According to LDA, a Ge atom occupying an In lattice site in Al2InScN4 (I-4) (1 out of 4) (remark: doubtful: it includes the strain energy of another functional's geometry) has a substitution energy of 1.21 eV.

At the LDA level, a (11-20)-oriented surface of WTiC2 (R-3m) (9.1 Å thin film) shows a mean distance to the nearest neighbour of 2.078 Å, a distance between the film's outermost nuclei of 7.669 Å and a shortest distance between two atoms of 2.004 Å.